We ran HSE on a near-interfacial O_i defect in the SiO2-on-4H-SiC(11-20) structure (in 4H-SiC at 7.4 Å from interface 2, charge-dependent bonding: 1 C + 1 Si (0), 4 Si (-2)) (remark: one site in one model; a metastable level; this method missed its lab check) and found that its transition level above valence band of 4H-SiC (-1/-2) is 1.70 eV, its transition level below conduction band of 4H-SiC (-1/-2) is 1.44 eV, its transition level above valence band of amorphous SiO2 (-1/-2) is 3.84 eV and its transition level below conduction band of amorphous SiO2 (-1/-2) is 3.64 eV.